DFT results

| formula | system | method | result |
|---|---|---|---|
| P21/c Hf0.5Zr0.5O2 with 3.12% of the cations replaced by Al and 3.12% by Ta | fully relaxed, single Hf15Zr15AlTaO64 SQS | r²SCAN+rVV10 | effective coordination number around Ta 6.5; mean bond distance of Ta to its bonded neighbours 2.039 Å; effective coordination number around O 3.4; mean bond distance of O to its bonded neighbours 2.123 Å |
| monoclinic (P21/c) HfO2 with Ta on 6.25% of the cation sites and N on 3.12% of the anion sites | stress-free, one quasi-random Hf30Ta2O62N2 cell | r²SCAN+rVV10 | effective coordination number around Ta 6.4; mean bond distance of Ta to its bonded neighbours 2.056 Å; effective coordination number around Hf 6.7; mean bond distance of Hf to its bonded neighbours 2.127 Å; effective coordination number around O 3.4; mean bond distance of O to its bonded neighbours 2.123 Å |